Simulation summary

HSE06 predicts that BiTa7O19 (P-6c2) has a computed minimum vertical gap between the valence and conduction bands of 4.52 eV.